{"formula": "amorphous InGaZnO4 with a low mass density of 5.24 g cm⁻³", "case": "O atom (bonded to 2 In and 1 Ga; 4.00 Å from the defect) at an O vacancy (charge +2; the missing O was bonded to 1 In and 3 Zn; nearest metals In at 2.2 Å, Zn at 2.3 Å, Zn at 2.4 Å, Zn at 2.5 Å and Ga at 3.6 Å)", "xc": "HSE06 on r²SCAN geometries", "remark": "such values missed their lab check; a learned potential made the glass; includes a lasting rearrangement of the glass", "quadrupole coupling C_Q of ¹⁷O [MHz]": 2.29}